* Cs1 O6 Rb5 [Imm2]: GGA-PBEsol density 4.066 g/cm³, mean distance to the closest neighbouring atom 2.151 angstrom, unit cell dimension a 6.011 angstrom, b-axis lattice constant 12.56 angstrom, lattice constant c 7.097 angstrom, mean interatomic distance between cesium and its 6 nearest neighbouring atoms 2.906 angstrom
* S1 Se7 [Cm]: PBE+D3(BJ) density 5.326 g/cm³, mean distance to the closest neighbouring atom 2.418 angstrom, unit cell dimension a 8.324 angstrom, b-axis lattice constant 5.380 angstrom, lattice constant c 8.144 angstrom, lattice angle β of the conventional cell 90.25 deg
* Li2SO [P63mc]: GGA-PBEsol density 2.132 g/cm³, mean distance to the closest neighbouring atom 2.018 angstrom, unit cell dimension a 3.618 angstrom, lattice constant c 8.513 angstrom, average distance from O to the nearest atom 1.752 angstrom, average distance from S to the nearest atom 1.752 angstrom
* Al2 Ga3 In1 N6 [Cm]: GGA-PBE density 5.313 g/cm³, mean distance to the closest neighbouring atom 1.944 angstrom, unit cell dimension a 11.99 angstrom, b-axis lattice constant 3.238 angstrom, lattice constant c 7.698 angstrom, lattice angle β of the conventional cell 105.0 deg
* LiH4N3C3O4 [P-1]: PBE+D3(BJ) density 1.844 g/cm³, mean distance to the closest neighbouring atom 1.206 angstrom, unit cell dimension a 3.406 angstrom, b-axis lattice constant 9.020 angstrom, lattice constant c 9.030 angstrom, mean interatomic distance between lithium and its 11 nearest neighbouring atoms 2.433 angstrom
* NiCuAlIn [I4/mmm]: GGA-PBE density 7.492 g/cm³, mean distance to the closest neighbouring atom 2.649 angstrom, unit cell dimension a 4.342 angstrom, lattice constant c 12.42 angstrom, mean interatomic distance between aluminum and its 14 nearest neighbouring atoms 2.846 angstrom, mean interatomic distance between indium and its 14 nearest neighbouring atoms 2.846 angstrom
* Ga1 In1 N5 Sc3 [Cm]: GGA-PBE density 5.610 g/cm³, mean distance to the closest neighbouring atom 2.210 angstrom, unit cell dimension a 10.60 angstrom, b-axis lattice constant 3.193 angstrom, lattice constant c 7.779 angstrom, lattice angle β of the conventional cell 118.8 deg
* Nb1 O4 Sc1 [C2/c]: GGA-PBE density 4.960 g/cm³, mean distance to the closest neighbouring atom 1.936 angstrom, unit cell dimension a 6.866 angstrom, b-axis lattice constant 10.71 angstrom, lattice constant c 4.979 angstrom, lattice angle β of the conventional cell 132.4 deg
* Al6 O12 W1 [R-3]: GGA-PBE density 5.040 g/cm³, mean distance to the closest neighbouring atom 1.884 angstrom, unit cell dimension a 8.689 angstrom, lattice constant c 8.128 angstrom, mean interatomic distance between aluminum and its 6 nearest neighbouring atoms 1.955 angstrom
* Bi1 Li4 O12 Ta1 V2 [R3]: GGA-PBEsol density 5.835 g/cm³, mean distance to the closest neighbouring atom 1.867 angstrom, unit cell dimension a 5.085 angstrom, lattice constant c 27.13 angstrom, mean interatomic distance between vanadium and its 6 nearest neighbouring atoms 1.900 angstrom
* chalcopyrite AgInSe2: GGA-PBE density 5.458 g/cm³, mean distance to the closest neighbouring atom 2.653 angstrom, unit cell dimension a 6.194 angstrom, lattice constant c 12.07 angstrom, mean interatomic distance between silver and its 4 nearest neighbouring atoms 2.673 angstrom; vs experiment: density 5.81 g/cm³ (chalcopyrite, X-ray), a = 6.102, c = 11.69 Å (chalcopyrite, 298 K)
* Ag1 Ir3 [Pm-3m]: GGA-PBEsol density 19.44 g/cm³, mean distance to the closest neighbouring atom 2.745 angstrom, unit cell dimension a 3.882 angstrom, mean interatomic distance between iridium and its 12 nearest neighbouring atoms 2.745 angstrom, mean interatomic distance between silver and its 12 nearest neighbouring atoms 2.745 angstrom
* Co1 Ir3 Sb4 Ti4 [P-43m]: r2SCAN meta-GGA density 9.731 g/cm³, mean distance to the closest neighbouring atom 2.589 angstrom, unit cell dimension a 6.075 angstrom, mean interatomic distance between cobalt and its 8 nearest neighbouring atoms 2.576 angstrom, mean interatomic distance between iridium and its 8 nearest neighbouring atoms 2.649 angstrom
* In4Sb3P [P-43m]: GGA-PBEsol density 5.520 g/cm³, mean distance to the closest neighbouring atom 2.683 angstrom, unit cell dimension a 6.361 angstrom, mean interatomic distance between phosphorus and its 4 nearest neighbouring atoms 2.609 angstrom, mean interatomic distance between antimony and its 4 nearest neighbouring atoms 2.806 angstrom
* Ag3 Nb1 S2 Te2 [Cmm2]: GGA-PBEsol density 5.402 g/cm³, mean distance to the closest neighbouring atom 2.482 angstrom, unit cell dimension a 8.290 angstrom, b-axis lattice constant 8.967 angstrom, lattice constant c 6.086 angstrom, mean interatomic distance between sulfur and its 4 nearest neighbouring atoms 2.453 angstrom
* LaYTa2O8 [P2]: GGA-PBE density 7.437 g/cm³, mean distance to the closest neighbouring atom 2.005 angstrom, unit cell dimension a 5.242 angstrom, b-axis lattice constant 5.671 angstrom, lattice constant c 5.427 angstrom, lattice angle β of the conventional cell 96.59 deg
* Bi3 Lu2 O9 Y1 [P31m]: GGA-PBE density 9.258 g/cm³, mean distance to the closest neighbouring atom 2.303 angstrom, unit cell dimension a 6.451 angstrom, lattice constant c 6.020 angstrom, mean interatomic distance between yttrium and its 7 nearest neighbouring atoms 2.396 angstrom, mean interatomic distance between lutetium and its 7 nearest neighbouring atoms 2.349 angstrom
* Ge1 Mg1 O4 Zn1 [Imma]: GGA-PBEsol density 5.250 g/cm³, mean distance to the closest neighbouring atom 1.872 angstrom, unit cell dimension a 5.843 angstrom, b-axis lattice constant 5.904 angstrom, lattice constant c 8.299 angstrom, mean interatomic distance between germanium and its 4 nearest neighbouring atoms 1.790 angstrom
* Ga1 O3 Y1 [I4/mcm]: GGA-PBEsol density 6.321 g/cm³, mean distance to the closest neighbouring atom 2.014 angstrom, unit cell dimension a 5.338 angstrom, lattice constant c 7.620 angstrom, mean interatomic distance between yttrium and its 8 nearest neighbouring atoms 2.497 angstrom
* Pt2NiPdSi4 [Pm]: GGA-PBEsol density 9.843 g/cm³, mean distance to the closest neighbouring atom 2.376 angstrom, unit cell dimension a 5.458 angstrom, b-axis lattice constant 3.503 angstrom, lattice constant c 11.78 angstrom, lattice angle β of the conventional cell 90.06 deg
* Co1 Fe1 Ni4 Pt6 [I4/mmm]: GGA-PBEsol density 16.25 g/cm³, mean distance to the closest neighbouring atom 2.611 angstrom, unit cell dimension a 3.781 angstrom, lattice constant c 21.72 angstrom, mean interatomic distance between cobalt and its 12 nearest neighbouring atoms 2.640 angstrom, mean interatomic distance between iron and its 12 nearest neighbouring atoms 2.640 angstrom
* C2 Si1 Ta1 [P-4m2]: GGA-PBE density 7.726 g/cm³, mean distance to the closest neighbouring atom 1.978 angstrom, mean interatomic distance between silicon and its 4 nearest neighbouring atoms 1.942 angstrom, mean interatomic distance between tantalum and its 4 nearest neighbouring atoms 2.087 angstrom
* Ca1 O6 Pb1 Ru1 Ti1 [I-4]: GGA-PBE density 6.757 g/cm³, mean distance to the closest neighbouring atom 2.091 angstrom, unit cell dimension a 5.519 angstrom, lattice constant c 7.943 angstrom, mean interatomic distance between ruthenium and its 6 nearest neighbouring atoms 1.996 angstrom, mean interatomic distance between titanium and its 6 nearest neighbouring atoms 1.977 angstrom
* Li3 Na5 O4 [P-43m]: GGA-PBEsol density 2.288 g/cm³, mean distance to the closest neighbouring atom 2.254 angstrom, unit cell dimension a 5.253 angstrom, mean interatomic distance between lithium and its 4 nearest neighbouring atoms 2.255 angstrom, mean interatomic distance between sodium and its 4 nearest neighbouring atoms 2.287 angstrom
* Cd1 Hg5 Mg3 S12 Zn3 [P31m]: GGA-PBEsol density 5.310 g/cm³, mean distance to the closest neighbouring atom 2.427 angstrom, unit cell dimension a 6.955 angstrom, lattice constant c 13.21 angstrom, mean interatomic distance between cadmium and its 4 nearest neighbouring atoms 2.502 angstrom, mean interatomic distance between mercury and its 4 nearest neighbouring atoms 2.525 angstrom
* Ge2 O6 Ti1 [C222]: GGA-PBE density 2.946 g/cm³, unit cell dimension a 5.454 angstrom, b-axis lattice constant 9.810 angstrom, lattice constant c 6.091 angstrom, mean interatomic distance between titanium and its 4 nearest neighbouring atoms 1.811 angstrom
* scheelite-type ZrGeO4: GGA-PBEsol density 6.060 g/cm³, mean distance to the closest neighbouring atom 1.840 angstrom, unit cell dimension a 4.868 angstrom, lattice constant c 10.54 angstrom, mean interatomic distance between zirconium and its 8 nearest neighbouring atoms 2.198 angstrom; vs experiment: a = 4.871, c = 10.57 Å (scheelite)
* Mg1 O1 S4 Zn4 [Imm2]: r2SCAN meta-GGA density 3.964 g/cm³, mean distance to the closest neighbouring atom 2.195 angstrom, unit cell dimension a 3.719 angstrom, b-axis lattice constant 18.55 angstrom, lattice constant c 5.224 angstrom, mean interatomic distance between oxygen and its 4 nearest neighbouring atoms 2.042 angstrom
* Au3 Ga3 Sb2 [Pmm2]: GGA-PBE density 9.195 g/cm³, mean distance to the closest neighbouring atom 2.631 angstrom, unit cell dimension a 4.633 angstrom, b-axis lattice constant 8.067 angstrom, lattice constant c 5.043 angstrom, mean interatomic distance between gallium and its 4 nearest neighbouring atoms 2.669 angstrom
* Pt3Al4 [C2/m]: GGA-PBE density 9.260 g/cm³, mean distance to the closest neighbouring atom 2.475 angstrom, unit cell dimension a 12.08 angstrom, b-axis lattice constant 3.669 angstrom, lattice constant c 6.070 angstrom, lattice angle β of the conventional cell 112.4 deg
* Mg3ZnSn2Ge2N8 [P1]: GGA-PBE density 5.023 g/cm³, mean distance to the closest neighbouring atom 1.981 angstrom, unit cell dimension a 5.385 angstrom, b-axis lattice constant 5.724 angstrom, lattice constant c 6.789 angstrom, mean interatomic distance between zinc and its 4 nearest neighbouring atoms 2.061 angstrom
* Ba2 Hf1 O9 Sr1 Ti2 [P3m1]: GGA-PBE density 6.469 g/cm³, mean distance to the closest neighbouring atom 2.150 angstrom, unit cell dimension a 5.733 angstrom, lattice constant c 7.037 angstrom, mean interatomic distance between barium and its 12 nearest neighbouring atoms 2.872 angstrom, mean interatomic distance between strontium and its 12 nearest neighbouring atoms 2.865 angstrom